DFT results

With PBEsol, we obtain for AlGaN2 (Pmmn) (at 2 GPa) (remark: without LO-TO splitting) a highest optical phonon frequency at Γ of 682 cm^-1.

With PBEsol, we obtain for Rb4SSe (R-3m) (remark: without LO-TO splitting) a highest optical phonon frequency at Γ of 162 cm^-1.